Calculated properties

[DFT (LDA)] MgAl2H8, sheet: electron affinity χ = 3.39 eV
[DFT-PBE] InSbSeTe2, two-dimensional crystal, on the lattice of BiSbSeTe2 (remark: doubtful): electron affinity χ = 4.88 eV
[HSE06@PBE] GaSbTe3, two-dimensional crystal: electron affinity χ = 4.55 eV
[HSEsol] HfZrSeS3O2, two-dimensional crystal, +1% biaxial strain in its plane (remark: doubtful): electron affinity χ = 3.64 eV